Computed values

| Formula | Space group | System | Functional | Remark | Result |
|---|---|---|---|---|---|
| WF6 adsorbate on a fluorinated m-HfO2(-111) slab, 18.3 F atoms/nm² | - | non-dissociative adsorption, θ = 0.76 nm⁻² | r2SCAN+rVV10 | the surface is metastable, as it has a lower form; a bond of the surface opens | shortest F(adsorbate)-Hf(surface) bond length 2.40 Å; largest change in tungsten-fluorine bond length on adsorption 0.067 Å |
| cubic copper (Cu) | Fm-3m | freestanding 1.43-nm-thick (100)-oriented thin film, 8-layer slab at 300 K, current in the [011] direction | PBEsol on rescaled r2SCAN geometries | not checked against measurements | G_ball/W (ΔEF = -0.2 eV) 20.3 G₀/nm; G_ball/W (ΔEF = -0.1 eV) 20.6 G₀/nm; G_ball/W (ΔEF = +0.1 eV) 21.3 G₀/nm; G_ball/W (ΔEF = +0.2 eV) 21.7 G₀/nm |
| amorphous MoO3 with 4.1 OH per nm² (a model of molybdenum's native oxide) versus amorphous HfO2 with 6.7 OH per nm² | - | initial uptake of tetrakis(dimethylamido)hafnium after the inhibitor trimethoxy(propyl)silane (100 Pa; a full layer wherever it stays), precursor at 10 Pa | transition-state theory on r2SCAN+rVV10 (no better than guessing on published processes) | this method missed its lab check on sticking probabilities; first steps on ideal surfaces, not a film's selectivity; one patch of a glass that a learned potential made; the limits are for a further step that takes 1 s or no time; this approach missed its lab check on selectivity; uptake on oxidised Mo is rough | log₁₀ of uptake rate on oxidized Mo over HfO2 (lower limit, 150 °C) 14.2; upper limit of log10 of the uptake rate on oxidised Mo over that on HfO2 at 150 °C 26.1 |
| bcc Ta(110)/fcc Cu(111) interface | - | lowest-energy of 3 small configurations, bottom to top, 10:14 surface-cell matching, strain up to 1.6%, close-packed rows rotated 9° between crystals, ~25% of atoms randomly swapped between the two interface planes | r2SCAN | the mixing is imposed, and needn't be stable | minimum interatomic distance d_min between the lower Ta slab and the upper Cu slab 2.52 Å |